* gaseous Ru(allyl)Br, name: (allyl)bromoruthenium: PBE0-D3(BJ)//ωB97X-D3(BJ) (remark: not checked against measurements) vertical ionization energy 8.06 eV, vertical electron affinity 1.56 eV, adiabatic electron affinity 1.68 eV, anion vertical detachment energy 1.75 eV
* interstitial F in a non-crystalline In-Ga-Zn mixed oxide (In:Ga:Zn = 10:1:1 by moles of metal), fluoride site in the -1 state, F–cation distances 2.05 Å (Zn), 2.33 Å (In), 2.35 Å (In), E_F at the CB edge, vs. ½F2: DD-PBE0 (remark: a learned potential made the glass; not checked against measurements; one site in one model) formation energy (charge -1) -2.89 eV
* β-Si3N4(10-10) after N → 3 Cl substitution at 3.0 sites/nm² on the clean surface, removal of one surface atom as SiCl4(g), periodic surface cell, 1.32 nm² in area: r²SCAN+rVV10 (remark: not checked against measurements; a rebuilt layer, which a real surface needn't reach; an upper bound; this coverage is unstable against its neighbours, or a lower structure was missed) removal energy (at the easiest site found, with any ligands taken from the surface) 5.68 eV
* free-standing (101) slab of tetragonal (P42/nmc) ZrO2 with 3 cation layers, lattice allowed to relax in the film plane, areas evaluated as cut, nothing adsorbed, axes of the 3.6 × 3.6 × 5.2 Å cell: HSE06 on r²SCAN+rVV10 geometries (remark: not checked against measurements; the film left that phase as it relaxed, and what it became depends on the search; the k-mesh can miss a band edge) ionisation energy (mean of both faces) 8.30 eV, electron affinity (mean of both faces) 2.83 eV, calculated band gap (counting any surface states) 5.47 eV
* gas-phase reaction CH3CH(CH3)OH → CH3CHCH2 + H2O: rev-vdW-DF2//PBE0-D3(BJ) (remark: the same calculation in ωB97M-V missed its lab check on main-group barriers) activation enthalpy at 298 K (one step) 229.7 kJ/mol
* amorphous mixed oxide of indium, gallium and zinc in the atomic proportions 1:3:2, O atom (bonded to 1 In and 2 Zn; to 1 In and 3 Zn without the defect; 3.45 Å from the defect) at an O vacancy holding one H (charge -1; as H on metal; the missing O was bonded to 2 Ga and 1 Zn; nearest metals Zn at 1.2 Å, Ga at 1.8 Å, Ga at 2.2 Å, Zn at 3.1 Å and Zn at 3.6 Å): LAK on r²SCAN geometries (remark: such values missed their lab check; a learned potential made the glass; metals trap two of the electrons, and in HSE06 such forms are almost never as stable as charge +1; includes a lasting rearrangement of the glass) quadrupole coupling C_Q of ¹⁷O -5.37 MHz
* the reaction Al(N(CH3)2)2(CH3O)* → Al(N(CH3)2)2* + CH3O* on Al-terminated Al3Ta(110): harmonic transition-state theory on optB88-vdW//rev-vdW-DF2 (remark: the same calculation in rev-vdW-DF2 missed its lab check on barriers) log10 of the forward rate constant in s⁻¹ (200 °C) 6.2, log10 of the forward rate constant in s⁻¹ (300 °C) 7.6, log10 of the forward rate constant in s⁻¹ (400 °C) 8.5, log10 of the backward rate constant in s⁻¹ (300 °C, per site at unit coverages) 11.2, log10 of the reaction probability per collision from the gas (300 °C) 0.0
* rutile germanium dioxide in P42/mnm, #136, Ni atom occupying a Ge lattice site, lowest-energy configuration for each charge state: HSE (remark: the supercell may bias an open shell's anisotropy; not checked against measurements) change in formation energy at a hydrostatic volume change of -1.5% (charge -1, Fermi level at the valence band top) 55 meV, change in formation energy at a hydrostatic volume change of +1.5% (charge -1, Fermi level at the valence band top) -56 meV, change in formation energy at -2% biaxial strain in the (001) plane (charge -1, Fermi level at the valence band top) 190 meV, change in formation energy at +2% biaxial strain in the (001) plane (charge -1, Fermi level at the valence band top) -161 meV, change in formation energy at -1% strain under uniaxial stress along [100] (charge -1, Fermi level at the valence band top) 29 meV, change in formation energy at +1% strain under uniaxial stress along [100] (charge -1, Fermi level at the valence band top) -20 meV
* Cl-terminated Si(001)-(2×1), reaction SiH4(g) + Cl* → SiH3* + HCl(g) (exchange with a surface group; the two bonds swap partners) at a surface Ge atom next to Si, slab model with a 2.36 nm² lateral cell: ωB97M-V//r²SCAN+rVV10 (remark: not checked against measurements; a higher saddle may lie on the way; other bonds change too; the saddle covers only a later part of the step) activation barrier (from the adsorbed state) 1.71 eV, transition-state energy (relative to the separated reactants) 1.55 eV, reverse barrier (from the adsorbed products) 1.31 eV
* MeCHO adsorbed on α-cristobalite SiO2(101) with 2.4 OSiMe3 and 2.4 OH per nm², coverage 0.61 per nm², reacted: C3H7O (with CH3 from the surface, on Si): ωB97M-V//r²SCAN+rVV10 (remark: not checked against measurements; one of several forms of this termination; other products may be lower) reactive adsorption energy from the gas (negative if exothermic) -1.96 eV
* isolated slab with 16 metal-atom layers built from bulk P21/c HfO2 in the (-101) orientation, without adsorbed species: r²SCAN on r²SCAN+rVV10 geometries (remark: not checked against measurements) surface energy (mean of both faces) 1.61 J/m2, energy relative to the bulk monoclinic (P21/c) phase 218.3 meV per cation, magnitude of the difference between its faces' vacuum levels 0.00 eV
* an isolated pair of neutral H and Ta atoms, lowest electronic state found, classical scattering by the repulsive part of the potential, by centre-of-mass energy: scalar-relativistic PBE0 (remark: not checked against measurements) momentum-transfer cross section (at 100 eV) 1.18 Å², momentum-transfer cross section (at 300 eV) 0.575 Å², momentum-transfer cross section (at 1000 eV) 0.223 Å², momentum-transfer cross section (at 3000 eV) 0.0827 Å²
* wurtzite ZnO in P63mc, C on O's site, charge +1, spin 3/2, about C3v symmetry: PBEsol on HSE06 geometries (remark: this charge is never the stable one) net spin on all the C atoms 1.71 electrons, net spin on all the O atoms 0.73 electrons, net spin on all the Zn atoms 0.56 electrons
* SiHMe(OEt)2 adsorbed on hydroxylated α-Al2O3(0001), with 15.3 bridging OH per nm², coverage 0.73 per nm², intact: r²SCAN+rVV10 shortest hydrogen bond (O-H···O, from the surface's H to the acceptor) 1.92 Å, largest change in Si-O bond length on adsorption 0.018 Å, largest change in C-O bond length on adsorption 0.016 Å
* Mo substituting for one Sc atom at a depth of 2.6 Å in Al/Sc-terminated Al3Sc(111): RPBE on rescaled rev-vdW-DF2 geometries (remark: the same calculation in rev-vdW-DF2 missed its lab check on pure metals; run without spin, though it may be magnetic) substitution energy (Mo taken from solid Mo, Sc returned to solid Sc) 0.89 eV, segregation energy (from the like site 4.9 Å deep, negative if this site is favored) -0.43 eV
* InGaZnO4 (amorphous, low density, 5.53 g/cm³), Ga atom (bonded to 4 O at 1.78 to 1.92 Å), quenched, defect-free, sample ID 4: r²SCAN (remark: such values missed their lab check; a learned potential made the glass) quadrupole coupling C_Q of ⁷¹Ga -26.6 MHz, field-gradient asymmetry η 0.85
* an N vacancy in a stack of amorphous Al2O3 between TaN(001) electrodes with 4.8 more O per nm², in the electrode's outer plane at interface 1, at a site bonded to 5 Ta, 8.0×10¹³ per cm²: GGA-PBEsol (remark: one site in one model; includes a wider rearrangement of the stack; not checked against measurements) formation energy at the electrode's Fermi level (against N2 molecules) 2.04 eV
* Σ31 (7-32)[11-2] symmetric tilt grain boundary in fcc Cu: r²SCAN (remark: a lower structure may exist) shortest Cu-Cu distance 2.28 Å
* reaction Mo(CH2CCH2)Cp(CO)2* → MoCp(CO)2* + CH2CCH2* on Mo(321): harmonic transition-state theory on rev-vdW-DF2 (remark: this method missed its lab check on barriers; the barrier may be too low, as DFT didn't follow the whole path) log10 of the forward rate constant in s⁻¹ (200 °C) 2.8, log10 of the forward rate constant in s⁻¹ (300 °C) 4.8, log10 of the forward rate constant in s⁻¹ (400 °C) 6.1, log10 of the backward rate constant in s⁻¹ (300 °C, per site at unit coverages) -3.0
* dmap adsorbed on Ni-terminated δ-Ni2Si(100) (axes b < a < c), dmap: 1-dimethylamino-2-propoxide: rev-vdW-DF2 shortest bond from adsorbate O to surface Si 1.78 Å, shortest bond from adsorbate O to surface Ni 2.03 Å, shortest bond from adsorbate N to surface Ni 2.06 Å, longest C-C bond length within the adsorbate 1.54 Å, C-O bond length within the adsorbate 1.46 Å, longest C-N bond length within the adsorbate 1.50 Å
* neutral complex [AlCl2(OH)(H2O)3] in water, singlet octahedral complex: B3LYP-D4/C-PCM with no outer waters shortest bond length from Al to Cl 2.303 Å, longest bond length from Al to Cl 2.315 Å, bond length from Al to hydroxide 1.791 Å, shortest bond length from Al to water 1.994 Å, longest bond length from Al to water 2.029 Å
* lone cobalt adatom on suspended monolayer 1H-WS2 with one W and three of its coordinating S atoms missing, cut from the upper surface, at its adsorption site for approach from above: r²SCAN+rVV10 Bader charge of Co 0.49 e, Hirshfeld moment of Co 1.74 μB, net spin moment 3 μB, shortest Co-S distance 2.20 Å, shortest Co-W distance 3.05 Å
* reaction Ti(HN(CH3)2)N* → TiN* + HN(CH3)2* on N/Ti-terminated TiN(100): rev-vdW-DF2 Ti-N distance in the transition state (breaking bond) 2.67 Å, magnitude of the transition state's imaginary frequency (rigid slab) 158 cm-1, net Bader charge on the adsorbate in the transition state -0.11 e, zero-point correction to the forward barrier -0.02 eV
* hexagonal aluminum nitride in P63mc, #186, brittle cleavage on a (10-10) plane containing an interstitial helium layer, wurtzite, 1.62 He atoms/nm² (1 per 4 primitive surface cells), charge-neutral supercell, cleaved across an interlayer spacing of 1.79 Å, both faces terminated by Al and N: r²SCAN (remark: not checked against measurements) change in the rigid work of separation per He atom (from the pure crystal's) -0.78 eV, peak traction (in rigid separation) 43.0 GPa, relative change in the peak traction (from the pure crystal's) -3.4 %